Calculations on an O atom (bonded to 1 In and 2 Ga at 1.81 to 2.27 Å) in amorphous InGaZnO₄ generated with a cooling rate of 270 K/ps (defect-free, quenched sample 3) with r2SCAN with semicore states (remark: such values missed their lab check; a learned potential made the glass) yield a ¹⁷O quadrupole coupling C_Q (eQV_zz/h) of 4.66 MHz.